DFT results

We ran HSE06 hybrid DFT on an O vacancy with added 2 H near the interface of amorphous Hf0.5Zr0.5O2 on amorphous SiO2 (1.2 Å into the amorphous Hf0.5Zr0.5O2 from interface 1) (remark: one site in one model; the passivant doesn't stay bonded at the defect; a nearby site is lower; a lower state of another sort isn't counted; its depth differs with its charge; this method missed its lab check) and found that its ε(+4/+2) − E_VBM, a-Hf0.5Zr0.5O2 is 2.59 eV.